DFT results

## SrAgAuSiTe3Se in No. 1
SG4 results
electron effective mass m*: 0.58 mₑ

## Ga2Al3PSb2As2 in C2
r²SCAN results
electron effective mass m*: 0.15 mₑ